Computed values

The neutral point defect Ge(Ti) (4-fold site) in tetragonal Ti3Ge2 (space group P4/mbm) (30-atom cell, Ge-rich) was studied in GGA-PBEsol, where its formation energy E_f equals 0.45 eV.

Within GGA-PBEsol, the neutral point defect V(La) in tetragonal La2AuGa7 (space group P-4m2) (30-atom cell, from the pure elements) is found to have a formation energy E_f of 3.65 eV.

The point defect W(Mg) in karrooite (magnesium dititanate) (1 in 6) was studied in GGA-PBEsol (remark: doubtful: the moment doesn't fit the electron count, so bands are partly filled on this k-mesh), where its net μ_spin per cell equals 3.44 μB and its maximum spin magnetic moment on a single atom equals 0.745 μB.

Within r2SCAN+D3(BJ), a (110) slab of cubic ScPdAuZn (space group F-43m) (9.0 Å film) is found to have a surface energy of 1.55 J m-2.

Within SevenNet-0 (machine-learned potential), tetragonal Hf2RuGe2 (space group P4/mbm) is found to have a V/N of 17.3 Å³ per atom.

cubic Sc2RhZn (space group Fm-3m) was studied in r²SCAN, where its density of states N(E) averaged over approximately E_F ± 0.2 eV equals 0.557 states/eV per atom and its Fermi velocity averaged over the Fermi surface equals 5.825 10⁵ m/s.

monoclinic Ta5MoMn2Ga4C4 (space group Cm) (close pair) was studied in r²SCAN (remark: doubtful: the reference from which the result counts may be unsound), where its pairwise interaction energy ΔE_int (positive = repulsive) equals -0.031 eV.

A neutral Sr interstitial in SrCaSn (space group P31m) (27-atom cell) was studied in HSE, where its calculated width of the largest electronic gap close to E_F equals 0.312 eV and its calculated energy separation between the highest filled and lowest empty states equals 0.000 eV.

Within rVV10, Se substituting for Ge in hexagonal GeSb4Te7 (space group P-3m1) (1 in 4) (remark: doubtful) is found to have a net μ_spin per cell of 0.208 μB and a maximum spin magnetic moment on a single atom of 0.067 μB.

Within r²SCAN, a (001) slab of orthorhombic iron monoboride (space group Pnma) (7.9 Å film) is found to have a density of states N(E) averaged over approximately E_F ± 0.2 eV of 0.436 states/eV per atom, a spin polarization around the Fermi energy of -40.84 % and a maximum spin magnetic moment on a single atom of 2.441 μB.

hexagonal Hf6NiGa2 (space group P-62m) was studied in PET-OMat-S (machine-learned potential), where its E_form equals -0.38 eV/atom.

Within GGA-PBEsol, a (001) slab of tetragonal Mg2ZnO3 (space group P4/nmm) (12.7 Å film) is found to have an electron affinity χ of 3.54 eV.

A (100) slab of orthorhombic CaPd2Sb (space group Pnma) (11.3 Å film) was studied in r²SCAN, where its workfunction equals 4.31 eV.

Within r2SCAN+SOC, the neutral point defect In(Ag) (10-fold site) in trigonal Au3Ag2In4 (space group P3m1) (36-atom cell) is found to have a density of states N(E) averaged over approximately E_F ± 0.4 eV of 0.334 states/eV per atom.

The neutral point defect V(Br) (site 1 of 2) in rhombohedral NaAg2SbBr6 (space group R3) (30-atom cell) was studied in r2SCAN+D3(BJ)-ATM, where its net μ_spin per cell equals 1 μB and its maximum spin magnetic moment on a single atom equals 0.410 μB.

The (100) surface of NaPSe3 (space group P-1) (5.9 Å film) was studied in GGA-PBEsol, where its ionisation energy equals 5.46 eV.

The (100) surface of YPd2Sn2 (space group P4/nmm) (4.4 Å film) was studied in GGA-PBEsol, where its workfunction equals 4.01 eV.

Within HSE, a (010) slab of α-niobium hemicarbide (space group Pnma) (4.6 Å film) is found to have a workfunction of 3.43 eV.

The neutral point defect V(Co) in tetragonal Rh9Co2Zn (space group P4/mmm) (48-atom cell) was studied in HSE, where its maximum spin magnetic moment on a single atom equals 2.454 μB.

Within r2SCAN+D3(BJ), monoclinic Nb2WSe4S2 (space group Cm) is found to have an E_form of -0.89 eV/atom.

monoclinic Zr6AlC4 (space group P21/m) was studied in r²SCAN, where its lattice parameter a equals 3.390 Å, its b-axis lattice constant equals 17.74 Å and its cell parameter along the c axis equals 5.881 Å.

The neutral point defect Mn(Sr) in tetragonal Sr2MnS2F2 (space group P-4m2) (28-atom cell, from the pure elements) was studied in HSE (remark: doubtful: it includes the strain energy of another functional's geometry), where its formation energy E_f equals 3.46 eV.

Within GGA-PBEsol, a (001) slab of orthorhombic BiInSe3 (space group Pnma) (13.5 Å film) is found to have a calculated minimum direct energy gap of 1.269 eV.

The neutral point defect Bi(Te) (site 3 of 4) in triclinic MnBi2Te4 (space group P-1) (28-atom cell, from the pure elements) was studied in r2SCAN+rVV10 (remark: not the ground state; doubtful: it includes the strain energy of another functional's geometry), where its formation energy E_f equals 1.06 eV.